With DFT-r2SCAN, we obtain for trirutile Ta$_2$VO$_6$(100) surface (slab thickness = 4.8 Å) (remark: not the ground state) an EA of 4.3 eV.
Calculations on the (100) surface of InAl2NP2 in Imm2 (5.6 Å film) with r2SCAN+D4 yield an EA of 4.3 eV.
With HSE06+D3, we obtain for a nanosheet of rhombohedral AlCl₃ in R3̄ (3 layers) an EA of 1.9 eV.
With r2SCAN+rVV10, we obtain for the (110) surface of SrYAgSSe2 in Cmcm (11.8 Å film) an EA of 3.3 eV.
Calculations on the (001) surface of CuNiSbS3 in P212121 (12.1 Å film) with DFT-r2SCAN yield an EA of 4.6 eV.
With DFT-HSE06, we obtain for rhombohedral BiGaO$_3$(11$\bar{2}$0) surface in R$\bar{3}$ (slab thickness = 5.2 Å) an EA of 2.6 eV.
Calculations on tetragonal SrGaN(100) surface in P4/nmm (slab thickness = 3.8 Å) with DFT-PBEsol yield an EA of 1.7 eV.
With DFT-HSE06, we obtain for the (11-20) surface of MgHg2ZnS4 in R3m (6.0 Å film) an EA of 3.8 eV.
Calculations on monoclinic FeBi$_2$F$_8$(010) surface in C2/m (slab thickness = 3.7 Å) with HISS yield an EA of 2.9 eV.
Calculations on a free-standing 2D crystal of trigonal Ca$_2$In$_2$S$_5$ in P$\bar{3}$m1 (1-layer) with HSE06+D3 yield an EA of 4.3 eV.
With DFT-PBEsol, we obtain for trigonal MgCd$_2$Se$_3$(11$\bar{2}$0) surface in P$\bar{3}$m1 (slab thickness = 7.9 Å) an EA of 4.7 eV.
With DFT-HSE06, we obtain for the (010) surface of RbLiCd3O4 in Cm (7.3 Å film) an EA of 3.1 eV.
Calculations on a free-standing 2D crystal of trigonal ScInSnF$_6$ in P3 (thickness of 2 layers) with rVV10 (remark: doubtful) yield an EA of 5.4 eV.
With HISS, we obtain for monoclinic Al$_5$NAs$_4$(010) surface in Cm (slab thickness = 3.8 Å) an EA of 3.3 eV.
With SCAN+rVV10, we obtain for monoclinic ordered In$_{0.5}$Ga$_{0.5}$P$_{0.75}$As$_{0.25}$(010) surface in Cm (slab thickness = 10.1 Å) an EA of 3.8 eV.
With DFT-r2SCAN, we obtain for a Zr-for-Sc substitution in a sheet of ScOBr (1 in every 8 substituted) (remark: doubtful) an EA of 3.7 eV.
Calculations on monoclinic ZrO$_2$(001) surface in C2/m (slab thickness = 13.0 Å) with DFT-r2SCAN yield an EA of 3.7 eV. Experiment gives ZrO2 (phase not stated) an electron affinity of 2.07 eV.
With SCAN, we obtain for tetragonal Na$_4$SnSe$_4$(001) surface in P$\bar{4}$2$_1$c (slab thickness = 14.5 Å) an EA of 3.9 eV.
With SCAN+rVV10, we obtain for rhombohedral LiVSe$_2$(11$\bar{2}$0) surface in R3m (slab thickness = 13.4 Å) an EA of 4.4 eV.
Calculations on alpha-LiMgN(110) surface in F$\bar{4}$3m (slab thickness = 8.8 Å) with r2SCAN+rVV10 yield an EA of 2.6 eV.
With DFT-PBEsol, we obtain for monoclinic Ag$_2$HgGeSe$_3$Te(010) surface in Cm (slab thickness = 8.4 Å) an EA of 4.5 eV.
Calculations on the (100) surface plane of tetragonal Ag$_2$CuSe$_4$Sn in I-4 (11.7 Å film) with DFT-HSE06 yield an EA of 5.3 eV.
Calculations on orthorhombic BeCd$_2$O$_3$(110) surface in Cmc2$_1$ (slab thickness = 10.0 Å) with SG4 yield an EA of 4.8 eV.
With DFT-r2SCAN, we obtain for the (010) surface of SrBiF5 in C2/c (8.0 Å film) an EA of 1.3 eV.